First-principles data

According to RPBE, Mg diffusion along the coincident-site Cu(111)/Al2O3(0001) heterointerface (Al-terminated α-Al2O3) (13:4 heterointerface supercell, azimuthal angle 13.9°, misfit strain of -4.2% and -4.2% accommodated in Al2O3) (remark: the same calculation in r2SCAN missed its lab check; an idealized interface; metastable, as the host can rebuild around the defect; the cell's two interfaces act on each other across the thin layer) has a ΔE(Mg_Cu–V_Cu) vs. the lowest-energy Mg configuration there of 0.00 eV and an energy of the Mg interstitial/interstitialcy relative to the lowest-energy Mg configuration there of 0.67 eV.